Simulation summary

bare NiSi(010), in the setting Pnma, whose b is the shortest axis, surface Ni atom (bonded to 5 Si, and to As of the adsorbate; 0.1 Å below the adsorbate-free surface's top heavy atom) beside reacted AsH3 (split into AsH (on Ni and Si) and 2 × H (on Si)), coverage 0.89 per nm² | RPBE ΔSCF on r2SCAN+rVV10 geometries (remark: its lab check passed, but had no case like this; the thin slab distorts; the surface is metastable, as it has a lower form; other products may be lower) | Ni 2p3/2 binding energy shift relative to the substrate peak -0.55 eV